First-principles data

crystal & symmetry & theory & result \\
\hline
cubic perovskite RbPbF$_3$ & Pm$\bar{3}$m & r2SCAN+rVV10 & volume 21.7 Å³/atom \\
Ta4PtBe & P4/nbm & PBE & formation energy -0.32 eV/atom \\
N$_2$S$_3$O$_2$ & C2/c & r2SCAN+D4 & formation energy -0.15 eV/atom \\
CeNi$_2$B$_2$C & I4/mmm & r2SCAN & largest atomic moment 0.49 μB; magnetisation 0.09 T; size of the spin polarisation at Fermi level 20 %; lead of parallel spins over the best other order 11 meV per magnetic atom \\
RbBeB$_3$O$_6$ & P$\bar{6}$ & r2SCAN+rVV10 & formation energy -2.63 eV/atom \\
Rb$_2$CuAgC$_4$ & I4/mmm & r2SCAN & volume 25.8 Å³/atom \\
SbAs3Se6 & P21 & r2SCAN & density 4.57 g/cm³; energy above competing phases 12 meV/atom; cohesive energy 2.80 eV/atom \\
PaCoAsH$_2$ & P$\bar{6}$m2 & r2SCAN & formation energy -0.48 eV/atom \\